Simulation summary

r²SCAN ΔSCF on r²SCAN+rVV10 geometries gives a C atom (in C2H6O2Sb; bonded to 2 H, O and C) of the adsorbed product of the step O-Sb(OEt)2* + H2O → O-Sb(OH)(OEt)* + EtOH (earlier: Sb(OEt)3 binds at O-H and loses OEt as EtOH) on (101) face of alpha-cristobalite SiO2 carrying 4.9 hydroxyls per square nanometre as single silanols (0.61 nm⁻² coverage) (remark: not checked against measurements; the product may have lower forms; less sure, as electrons probably drifted into a level that the hole pulls down) a core-level C 1s binding-energy shift (relative to C bonded to 2 H, O and C in gaseous Sb(OEt)3) of 0.53 eV and a final-state (screening) part of the C 1s shift (relative to C bonded to 2 H, O and C in gaseous Sb(OEt)3) of -0.43 eV.